PBE predicts that HfTi2NiSi4 (Pm) has an average distance from the Hf site to its 14 nearest neighbors of 2.992 Å.